Calculated properties

[r2SCAN] Al8Mn4La (#139) (remark: not the ground state): density of electronic states g(E) within roughly 0.4 eV on either side of the Fermi level = 0.503 states/eV per atom, spin polarization ratio near the Fermi energy = -39.33 %, largest local magnetic moment (spin contribution) = 3.086 Bohr magnetons
[r2SCAN] Cu4Mn3Ge2 (#189), Si_Ge, 1 in 6: density of electronic states g(E) within roughly 0.4 eV on either side of the Fermi level = 0.331 states/eV per atom, spin polarization ratio near the Fermi energy = -16.59 %, total magnetic moment per cell = 31.86 Bohr magnetons, largest local magnetic moment (spin contribution) = 3.712 Bohr magnetons
[r²SCAN+D3(BJ)] TcCsCl6 (#166), Ba_Cs, 1 in 4 (remark: doubtful: the average over energy may be far from the value at the Fermi level itself, and can even change the other way): density of electronic states g(E) within roughly 0.4 eV on either side of the Fermi level = 0.875 states/eV per atom
[PBEsol] A15 AuV3 (#223): density of electronic states g(E) within roughly 0.4 eV on either side of the Fermi level = 1.398 states/eV per atom
[v2-sregTM] HfRh6Al5 (C2/m), neutral Hf-on-Al antisite (site 2 of 3), 36-atom cell: density of electronic states g(E) within roughly 0.4 eV on either side of the Fermi level = 0.435 states/eV per atom
[LDA] Zr4C2SiSn (#187), neutral Va_C, 32-atom cell: density of electronic states g(E) within roughly 0.4 eV on either side of the Fermi level = 0.455 states/eV per atom
[HSE12] SnNiSc (#62): density of electronic states g(E) within roughly 0.4 eV on either side of the Fermi level = 0.319 states/eV per atom
[r2SCAN] Y3Cu9Al2 (C2/m), neutral Y vacancy (18-fold site), 28-atom cell: density of electronic states g(E) within roughly 0.4 eV on either side of the Fermi level = 0.488 states/eV per atom
[HSE06] Ta4NbV3C8 (Pmm2), P substituting for C (site 4 of 6), 1 in 16: density of electronic states g(E) within roughly 0.4 eV on either side of the Fermi level = 0.246 states/eV per atom
[PBEsol] BaNi2SnSb (P4/nmm), neutral Ba vacancy, 30-atom cell: density of electronic states g(E) within roughly 0.4 eV on either side of the Fermi level = 0.708 states/eV per atom
[WC] Pt4Ag (C2/m): density of electronic states g(E) within roughly 0.4 eV on either side of the Fermi level = 1.212 states/eV per atom
[HSE12s] SnCuTi2 (#123), Pd_Cu, 1 in 8: density of electronic states g(E) within roughly 0.4 eV on either side of the Fermi level = 0.740 states/eV per atom